DFT results

crystal; space group; method; net magnetic moment [μB/atom]
BeCd₄Te₅; I4̄, No. 82; vdW-DF3-opt2; 0.0
SnGe₂O₆; P3̄1m, No. 162; r2SCAN+rVV10; 0.0
Ta₇BiO₁₉; P6̄c2, No. 188; HSE06; 0.0
V₃MoO₂₀As₄; P2, No. 3; r2SCAN+rVV10; 0.0